According to PBE0-D3(BJ)/SMD//B3LYP-D4, rupture of the Sn–O bond of Sn(OH)3-OSn(OH)3 (a molecular model of SnO2) on attack by acetic acid in water (pathway with the entering group first bound to the metal, at 1 M etchant with 3 more explicit waters) (remark: this method missed its lab check; the change with temperature is unreliable; the metal has fewer neighbors than in many solids, so may react far more easily than its film; the metal may hold too few waters; ωB97M-V's barriers on metals are below measured ones; forms with a further bridge, which can be much lower, were left out) has a log10 of the Eyring rate per bond in s⁻¹ (80 °C, 1 mol/L of etchant) of 6.1.
According to r²SCAN-D4/SMD//B3LYP-D4, the H3PO4-induced splitting of the Si–N bond in a water-solvated silicon nitride cluster (SiF3-NHSi(NH2)3) (1 M etchant, 3 more waters treated explicitly, associative channel) (remark: this method missed its lab check; the change with temperature is unreliable; ωB97M-V's Si-N barriers are far below those from measured etch rates) has a log10 of the Eyring rate per bond in s⁻¹ (80 °C, 1 mol/L of etchant) of 8.5 and a log10 of the Eyring rate per bond in s⁻¹ (160 °C, 1 mol/L of etchant) of 9.1.
At the PBE0-D3(BJ)/SMD//B3LYP-D4 level, peracetic acid oxidation of the Si–H bond of the Si model cluster Si(SiH3)(OH)2–H in aqueous solution (with 3 extra water molecules treated explicitly, 1 mol L⁻¹ etchant, oxidation via a multistep mechanism) (remark: this method missed its lab check) shows a log10 of the Eyring rate per bond in s⁻¹ (25 °C, 1 mol/L of etchant) of -1.0.
According to r²SCAN-D4/SMD//B3LYP-D4, cleavage of the Si–O bond in Si(OH)3-OH by OH⁻ in aqueous solution (no explicit water beyond the model, etchant concentration 1 mol·L⁻¹, associative mechanism) (remark: this method missed its lab check; the change with temperature is unreliable; with so few waters the barrier may be far off) has a log10 of the Eyring rate per bond in s⁻¹ (80 °C, 1 mol/L of etchant) of 4.1.
At the PBE0-D3(BJ)/SMD//B3LYP-D4 level, the Si(C2H5)(CH3)2-OSiH3 cluster (model of a silylated oxide or low-k film) undergoing Si-O bond scission by water in aqueous solution (pure water, 3 explicit water molecules added, direct reaction, no adduct formed) (remark: this method missed its lab check; the change with temperature is unreliable) shows a log10 of the Eyring rate per bond in s⁻¹ (80 °C, in pure water) of -8.5 and a log10 of the Eyring rate per bond in s⁻¹ (160 °C, in pure water) of -5.9.
According to LC-ωPBE-D3(BJ)/SMD//B3LYP-D4, the aqueous oxidation of the Zn-Te bond of Zn(OH)(H2O)2-TeH (a cluster model of ZnTe) by H2O2 (3 further explicit waters, etchant at 1 mol/L, multistep oxidation) (remark: this method missed its lab check; the change with temperature is unreliable; the metal has fewer neighbors than in many solids, so may react far more easily than its film; the metal may hold too few waters; ωB97M-V's barriers on metals are below measured ones) has a log10 of the Eyring rate per bond in s⁻¹ (80 °C, 1 mol/L of etchant) of -6.6.
According to PBE0-D3(BJ)/SMD//B3LYP-D4, Si-Si bond cleavage in Si(SiH3)F2-SiH3 (a cluster model of silicon) by F⁻ in aqueous solution (1 M etchant, 2 more waters treated explicitly, associative channel) (remark: this method missed its lab check; the change with temperature is unreliable) has a log10 of the Eyring rate per bond in s⁻¹ (80 °C, 1 mol/L of etchant) of 3.4.
At the ωB97M-V/C-PCM//B3LYP-D4 level, the reaction of the OH⁻ anion with SnF3–OSn(OH)3 (model compound for SnO2) that cleaves the Sn–O linkage in water (3 more waters included explicitly, 1 mol dm⁻³ etchant, proceeds by hydrolysis) (remark: this method missed its lab check; the change with temperature is unreliable; the metal has fewer neighbors than in many solids, so may react far more easily than its film; the metal may hold too few waters; ωB97M-V's barriers on metals are below measured ones; forms with a further bridge, which can be much lower, were left out) shows a log10 of the Eyring rate per bond in s⁻¹ (80 °C, 1 mol/L of etchant) of 1.5.
According to ωB97M-V/C-PCM//B3LYP-D4, the aqueous oxidation of the Si-H bond of Si(SiH3)(OH)2-H (a cluster model of silicon) by H2O2 with HF (3 further explicit waters, etchant at 1 mol/L, its parts already together, multistep oxidation) (remark: this method missed its lab check; the change with temperature is unreliable; probably too high, as this functional overestimates saddles with a long O-O bond) has a log10 of the Eyring rate per bond in s⁻¹ (80 °C, 1 mol/L of preassociated etchant) of -5.4.
At the r²SCAN-D4/SMD//B3LYP-D4 level, the aqueous cleavage of the Si-O bond of Si(OSiH3)3-OSiH3 (a cluster model of SiO2) by H2PO4⁻ (3 further explicit waters, etchant at 1 mol/L, associative path) (remark: this method missed its lab check; the change with temperature is unreliable) shows a log10 of the Eyring rate per bond in s⁻¹ (80 °C, 1 mol/L of etchant) of 2.4 and a log10 of the Eyring rate per bond in s⁻¹ (160 °C, 1 mol/L of etchant) of 2.3.
At the r²SCAN-D4/SMD//B3LYP-D4 level, the reaction of the HF2⁻ anion with Si(NH2)3–NHBH2 (model compound for SiBN) that cleaves the Si–N linkage in water (1 M etchant, 3 more waters treated explicitly, associative channel) (remark: this method missed its lab check; the change with temperature is unreliable; probably overstates the barrier, as another protonated group would leave first; ωB97M-V's Si-N barriers are far below those from measured etch rates) shows a log10 of the Eyring rate per bond in s⁻¹ (80 °C, 1 mol/L of etchant) of 1.7.
According to r²SCAN-D4/SMD//B3LYP-D4, the reaction of the HF2⁻ anion with SiF3–Ge(SiH3)3 (model compound for SiGe) that cleaves the Si–Ge linkage in water (1 M etchant, 3 more waters treated explicitly, associative channel) (remark: this method missed its lab check; the change with temperature is unreliable; the vibrations don't confirm a saddle; ωB97M-V's barriers for Ge and SiGe are far above those from measured etch rates) has a log10 of the Eyring rate per bond in s⁻¹ (80 °C, 1 mol/L of etchant) of 8.4.
According to PBE0-D3(BJ)/SMD//B3LYP-D4, the Ta–O bond-breaking reaction of TaO(OH)2-OTaO(OH)2 (Ta2O5 cluster model) in water with NH2OH as the O-nucleophile (pathway with the entering group first bound to the metal, at 1 M etchant with 3 more explicit waters) (remark: this method missed its lab check; the change with temperature is unreliable; the metal has fewer neighbors than in many solids, so may react far more easily than its film; the metal may hold too few waters; ωB97M-V's barriers on metals are below measured ones; forms with a further bridge, which can be much lower, were left out) has a log10 of the Eyring rate per bond in s⁻¹ (80 °C, 1 mol/L of etchant) of 4.4.
According to LC-ωPBE-D3(BJ)/SMD//B3LYP-D4, the aqueous cleavage of the Hf-O bond of Hf(OH)3-OY(OH)2(H2O) (a cluster model of doped or mixed HfO2) by acid hydrolysis with H3O⁺ (3 further explicit waters, etchant at 1 mol/L, hydrolysis) (remark: this method missed its lab check; the change with temperature is unreliable; the metal has fewer neighbors than in many solids, so may react far more easily than its film; the metal may hold too few waters; ωB97M-V's barriers on metals are below measured ones; forms with a further bridge, which can be much lower, were left out) has a log10 of the Eyring rate per bond in s⁻¹ (80 °C, 1 mol/L of etchant) of 5.7 and a log10 of the Eyring rate per bond in s⁻¹ (160 °C, 1 mol/L of etchant) of 7.1.
According to PBE0-D3(BJ)/SMD//B3LYP-D4, the reaction of the F⁻ anion with Si(OH)2F–OSi(OH)3 (model compound for SiO2) that cleaves the Si–O linkage in water (1 M etchant, 2 more waters treated explicitly, associative channel) (remark: this method missed its lab check; the change with temperature is unreliable) has a log10 of the Eyring rate per bond in s⁻¹ (80 °C, 1 mol/L of etchant) of 3.4.
At the PBE0-D3(BJ)/SMD//B3LYP-D4 level, the aqueous cleavage of the Si-Si bond of SiH3-SiH3 (a cluster model of silicon) by water (6 further explicit waters, in pure water, associative path) (remark: this method missed its lab check; the change with temperature is unreliable) shows a log10 of the Eyring rate per bond in s⁻¹ (80 °C, in pure water) of -5.5 and a log10 of the Eyring rate per bond in s⁻¹ (160 °C, in pure water) of -3.6.